DFT results

SmCuS2 (No. 156) was studied in hybrid DFT (HSE06) (remark: 4f levels left out), where its theoretical band-gap energy equals 2.3 eV. Within hybrid DFT (HSE06), Li2SrSiO4 (No. 152) is found to have a theoretical band-gap energy of 6.5 eV.